{"compound": "sodium cadmium antimonide (Na8CdSb3)", "space_group": "Cm", "system": "pair in the close arrangement", "method": "GGA-PBEsol", "minimum Cd–Cd separation [Å]": 3.519}